{"compound": "HfMo4Sb4", "space_group": "No. 87", "method": "r2SCAN", "bulk modulus [GPa]": 124}
{"compound": "Gd2LuPt2", "space_group": "No. 148", "method": "r2SCAN", "bulk modulus [GPa]": 83}
{"compound": "Cu3Si", "space_group": "No. 139", "method": "r2SCAN", "bulk modulus [GPa]": 164}
{"compound": "BaAg2SnTe4", "space_group": "No. 23", "method": "r2SCAN+rVV10", "bulk modulus [GPa]": 28}
{"compound": "Rh10Pt2As3", "space_group": "Cmmm", "method": "r2SCAN", "bulk modulus [GPa]": 227}
{"compound": "LaNi4Zn", "space_group": "No. 187", "method": "r2SCAN", "bulk modulus [GPa]": 136}
{"compound": "β-SrBr2", "method": "r2SCAN+rVV10", "bulk modulus [GPa]": 33}
{"compound": "TaVC", "space_group": "No. 29", "method": "r2SCAN", "bulk modulus [GPa]": 266}
{"compound": "K11Cd2Sb5", "space_group": "No. 2", "method": "r2SCAN+rVV10", "bulk modulus [GPa]": 16}
{"compound": "MoRuGe", "space_group": "No. 62", "method": "r2SCAN", "bulk modulus [GPa]": 223}
{"compound": "Pd3Pt2In6", "space_group": "No. 123", "method": "PBE", "bulk modulus [GPa]": 106}
{"compound": "LiGaH4", "space_group": "No. 9", "system": "no spin", "method": "r2SCAN", "bulk modulus [GPa]": 5}
{"compound": "GdRh3", "space_group": "No. 166", "method": "r2SCAN", "bulk modulus [GPa]": 176}
{"compound": "Cs2EuCdSb2", "space_group": "Pmc21", "method": "r2SCAN+rVV10", "bulk modulus [GPa]": 24}
{"compound": "NaLuF4", "space_group": "No. 141", "method": "r2SCAN", "bulk modulus [GPa]": 83}
{"compound": "SrRu6BAs3", "space_group": "No. 187", "method": "PBE", "bulk modulus [GPa]": 187}